Simulation summary

Mg<sub>6</sub>Rh<sub>2</sub>Pt (P-3m1, #164), (0001) in-plane biaxial strain of +2% by DFT (r2SCAN) => lattice parameter a 4.596 angstrom, unit-cell parameter c 8.404 angstrom, D<sub>calc</sub> 5.904 g/cm3, mean nearest-neighbor separation 2.662 angstrom, distance from platinum to the closest atom in its first coordination shell 2.534 angstrom, longest Pt–X distance (X = first-shell neighbor) 2.761 angstrom
ZrTiTa<sub>12</sub>W<sub>2</sub> (Fm-3, #202) by DFT (r2SCAN) => lattice parameter a 10.54 angstrom, D<sub>calc</sub> 15.20 g/cm3, mean nearest-neighbor separation 2.695 angstrom, distance from tungsten to the closest atom in its first coordination shell 2.940 angstrom, longest W–X distance (X = first-shell neighbor) 2.940 angstrom
CaPtInSn (Cmc21), at 2 GPa by DFT (r2SCAN) => lattice parameter a 4.412 angstrom, b-axis lattice constant 10.69 angstrom, unit-cell parameter c 7.483 angstrom, D<sub>calc</sub> 8.818 g/cm3, mean nearest-neighbor separation 2.810 angstrom, average distance from the Pt site to its 9 nearest neighbors 2.894 angstrom
AgCu<sub>3</sub>Al<sub>3</sub> (I4mm, #107) by DFT (r2SCAN) => lattice parameter a 3.162 angstrom, unit-cell parameter c 19.20 angstrom, D<sub>calc</sub> 6.567 g/cm3, mean nearest-neighbor separation 2.562 angstrom
MgHg<sub>2</sub>Zn<sub>3</sub>Te<sub>6</sub> (P3m1, #156) by hybrid DFT (HSE06) => lattice parameter a 4.472 angstrom, unit-cell parameter c 22.09 angstrom, D<sub>calc</sub> 6.023 g/cm3, mean nearest-neighbor separation 2.714 angstrom, distance from mercury to the closest atom in its first coordination shell 2.799 angstrom, longest Hg–X distance (X = first-shell neighbor) 2.822 angstrom
MnVSe3 (P21/m) by r²SCAN+rVV10 => lattice parameter a 6.747 angstrom, b-axis lattice constant 3.490 angstrom, unit-cell parameter c 9.091 angstrom, D<sub>calc</sub> 5.610 g/cm3, mean nearest-neighbor separation 2.480 angstrom, interaxial angle β in the conventional cell 108.5 °
EuCu<sub>4</sub>Al<sub>8</sub> (I4/mmm, #139) by PBE+U => lattice parameter a 8.876 angstrom, unit-cell parameter c 5.200 angstrom; vs observed: a = 8.902, c = 5.105 Å (ThMn12 type)
FeCo2Ga4 (I4/mmm), +2.4% biaxial strain in the (001) plane by DFT (PBEsol) => lattice parameter a 5.738 angstrom, unit-cell parameter c 5.539 angstrom, D<sub>calc</sub> 8.244 g/cm3, mean nearest-neighbor separation 2.456 angstrom, distance from gallium to the closest atom in its first coordination shell 2.456 angstrom, longest Ga–X distance (X = first-shell neighbor) 2.456 angstrom